First-principles data

| crystal | symmetry | system | functional | result | experiment |
|---|---|---|---|---|---|
| orthorhombic titanium niobium germanide TiNbGe4 (110) | F222 | 8.7 Å film | PBE | average nearest-neighbor distance ⟨d_NN⟩ 2.609 Å; height difference between the highest and lowest nuclei in the film 7.886 Å; shortest nearest-neighbor distance 2.554 Å | - |
| CaMgF4 | I41md | Au substituting for Ca, 1 in 4 | r²SCAN | M_tot per cell 1 μB; maximum local spin moment 0.678 μB | - |
| gallium(III) phosphide (GaP) | - | (110) surface, 11.7 Å film | HSE06@PBE | theoretical energy band gap 1.9 eV | bulk GaP (F-43m): band gap 2.26 eV (approximate) |
| orthorhombic palladium monogermanide (010) | - | 7.2 Å film | r²SCAN | electronic density of states near the Fermi level (within about 0.4 eV) 0.413 states/eV per atom | - |
| CuAu-I GaAlAs2 | - | indium atom occupying a gallium lattice site (InGa), 1 in 8 | PET-OMat-S (machine-learned potential) | substitutional energy 0.3 eV | - |
| B2NP | R3m | (11-20) surface, 4.3 Å film | PBEsol | γ_surf 1.1 J m⁻² | - |
| tin rhenium tungsten sulfide Sn2ReWS8 | - | freestanding sheet | PBE | electronic density of states near the Fermi level (within about 0.4 eV) 0.276 states/eV per atom | - |
| rhombohedral As1 Ga1 In1 P1 (11-20) | R3m | 10.4 Å film | HSE06@PBE | EA 3.9 eV | - |
| CdCl2 | R-3m | sheet, 1 layer | CHGNet 0.3.0+D3(BJ) (machine-learned potential) | cleavage energy 0.2 J m⁻² | - |
| hexagonal yttrium scandium silicide Y2Sc2Si3 | P-6m2 | neutral silicon self-interstitial (Si_i), 28-atom cell | r²SCAN | electronic density of states near the Fermi level (within about 0.4 eV) 0.537 states/eV per atom | - |
| chalcopyrite copper gallium disulfide (110) | I-42d | 7.5 Å film | r²SCAN | EA 3.7 eV | - |
| orthorhombic lanthanum gold antimonide La2Au3Sb | Pmm2 | neutral gold-site vacancy (VAu) (next to 1 Au and 2 Sb), under +1% of biaxial strain in the (001) plane (on the ordered crystal's own axes), 24-atom cell, from the pure elements | PET-OMAD-S (machine-learned potential) | energy of formation 0.8 eV | - |